Calculations on Ga6P2AsSb3 [Pmm2] with DFT-r2SCAN yield a lowest zone-center optical phonon frequency (negative if imaginary) of 46.55 1/cm.
With DFT-PBEsol, we obtain for In1 Na1 S2 [R-3m] (lattice fixed to that of NaBiS2) a lowest zone-center optical phonon frequency (negative if imaginary) of 85.24 1/cm.
With DFT-PBE, we obtain for ordered Cd0.5Mg0.5Te [P3m1] a lowest zone-center optical phonon frequency (negative if imaginary) of 34.07 1/cm.
With MACE-MPA-0 (machine-learned potential), we obtain for ordered Cd0.25Zn0.75Se0.5Te0.5 [P-4m2] a lowest zone-center optical phonon frequency (negative if imaginary) of 32.75 1/cm.
With PET-OMAD-S (machine-learned potential), we obtain for Ba3 Si2 [P4_32_12] a lowest zone-center optical phonon frequency (negative if imaginary) of 31.94 1/cm.
With SevenNet-0 (machine-learned potential), we obtain for Ag1 Cu3 O2 [R-3m] a lowest zone-center optical phonon frequency (negative if imaginary) of 77.08 1/cm.
Calculations on ordered InTe0.375Se0.375S0.25 [Pm] with SevenNet-l3i5+D3(BJ) (machine-learned potential) yield a lowest zone-center optical phonon frequency (negative if imaginary) of 16.01 1/cm.
With DFT-PBE, we obtain for wurtzite ZnSe [P6_3mc] (-2% (0001) biaxial strain) a lowest zone-center optical phonon frequency (negative if imaginary) of 54.18 1/cm.